Q: What does DFT (LDA) give for α-cristobalite SiO2 (001) (P41212) (8.8 Å slab) (remark: doubtful: it includes the strain energy of another functional's geometry)?
A: The specific surface energy is 2.30 J/m².
In experiments on SiO2 (phase not stated), the mean surface energy is 0.287 J/m² (surface free energy in vacuo).

Task: estimate the DFT-r2SCAN result for Au2O3 (010) (Fdd2) (9.6 Å slab).
Answer: specific surface energy 1.42 J/m²

Task: estimate the PET-OMAD-S (machine-learned potential) result for the (010) surface of Li2Ga (Cmcm) (14.0 Å film).
Answer: specific surface energy 1.21 J/m²

Task: estimate the DFT-r2SCAN result for the (001) surface of rutile TiO2 (P42/mnm) (4.4 Å film) (remark: doubtful: it includes the strain energy of another functional's geometry).
Answer: specific surface energy 2.26 J/m²
In experiments on TiO2 (rutile, P42/mnm), the mean surface energy is 2.2 J/m² (anhydrous surface).

Q: What does DFT-PBEsol give for dhcp Al (0001) (16.5 Å slab)?
A: The specific surface energy is 0.96 J/m².
When Al (fcc, Fm-3m) is measured, the mean surface energy is 1.1 J/m².

Q: What does LAK give for NaCl-type LiI (001) (8.9 Å slab) (remark: doubtful: it includes the strain energy of another functional's geometry)?
A: The specific surface energy is 0.10 J/m².

Q: What does DFT-PBEsol give for ScInAlN3 (11-20) (P3m1) (6.2 Å slab)?
A: The specific surface energy is 2.10 J/m².

Task: estimate the PET-OMat-S (machine-learned potential) result for fcc Ca (110) (Fm-3m) (5.9 Å slab).
Answer: specific surface energy 0.47 J/m²

Task: estimate the DFT-PBE result for B3 ZnO (110) (9.8 Å slab).
Answer: specific surface energy 0.87 J/m²

Q: What does MACE-MPA-0 (machine-learned potential) give for the (11-20) surface of ScInN2 (R-3m) (9.8 Å film)?
A: The specific surface energy is 1.57 J/m².

Task: estimate the DFT-PBEsol result for KLaC2O6 (010) (Cm) (10.4 Å slab).
Answer: specific surface energy 0.33 J/m²

Q: What does PET-OMat-S (machine-learned potential) give for AuAg3 (11-20) (R-3m) (7.4 Å slab)?
A: The specific surface energy is 0.86 J/m².

Q: What does DFT-r2SCAN give for Ta2O5 (010) (Cmmm) (12.9 Å slab) (remark: doubtful: it includes the strain energy of another functional's geometry)?
A: The specific surface energy is 0.75 J/m².

Q: What does DFT-PBE give for RuCo2 (0001) (P-3m1) (6.2 Å slab)?
A: The specific surface energy is 2.34 J/m².

Q: What does DFT-PBE give for the (100) surface of PtPdGe2 (Pmn21) (5.5 Å film) (remark: doubtful: it includes the strain energy of another functional's geometry)?
A: The specific surface energy is 1.24 J/m².

Q: What does PET-MAD-S 1.6 (machine-learned potential) give for a (11-20)-oriented surface of stumpflite (PtSb) (8.5 Å slab)?
A: The specific surface energy is 0.81 J/m².

Q: What does PET-MAD-S 1.6 (machine-learned potential) give for BaSrMg2 (010) (Cm) (6.1 Å slab)?
A: The specific surface energy is 0.43 J/m².

Q: What does DFT-PBEsol give for LaIrP (110) (I41md) (7.3 Å slab)?
A: The specific surface energy is 1.25 J/m².

Q: What does DFT-PBE give for 3R-AgRhO2 (11-20) (4.7 Å slab)?
A: The specific surface energy is 1.28 J/m².

Q: What does DFT-r2SCAN give for IrPtSi2 (010) (P21/m) (8.9 Å slab) (remark: doubtful: it includes the strain energy of another functional's geometry)?
A: The specific surface energy is 2.05 J/m².

Task: estimate the DFT (LDA) result for ScVSn2 (100) (Pmn21) (6.4 Å slab) (remark: doubtful: it includes the strain energy of another functional's geometry).
Answer: specific surface energy 0.98 J/m²

Q: What does PET-OMat-S (machine-learned potential) give for In2PSb (11-20) (P3m1) (17.8 Å slab)?
A: The specific surface energy is 0.28 J/m².

Task: estimate the DFT (LDA) result for the (100) surface of CsPbBr3 (I4/mcm) (8.3 Å film) (remark: doubtful: it includes the strain energy of another functional's geometry).
Answer: specific surface energy 0.17 J/m²

Task: estimate the MACE-MPA-0 (machine-learned potential) result for RbMoRuAs2 (100) (I-4m2) (7.8 Å slab).
Answer: specific surface energy 0.89 J/m²